DFT results

[PBEsol on HSE06 geometries] bixbyite In2O3, tin substitutional on indium adjacent to a magnesium substitutional on indium, charge +1, spin 1/2, on the In site with 6 O at a mean 2.18 Å and the In site with 6 O at a mean 2.19 Å, about C1 symmetry, nucleus: In with 6 O at 2.16 to 2.29 Å, 2.29 Å from the atom with the most spin (remark: the isotropic part lacks core polarization): ¹¹⁵In isotropic hyperfine constant = -63.5 MHz, ¹¹⁵In anisotropic HF coupling A_aniso (A∥ = A_iso + 2A_aniso) = -1.74 MHz
[r2SCAN on HSE06 geometries] ZB InP, indium antisite on the phosphorus site, charge +3, spin 1/2, about Cs symmetry, nucleus: In with 3 P at 2.49 to 2.56 Å and 1 In at 2.87 Å, 2.87 Å from the atom with the most spin, mean of 2 alike (remark: this charge is never the stable one; the isotropic part lacks core polarization; in a test radical the isotropic part was over 25% off the all-electron value): ¹¹⁵In isotropic hyperfine constant = 166 MHz, ¹¹⁵In anisotropic HF coupling A_aniso (A∥ = A_iso + 2A_aniso) = 68.6 MHz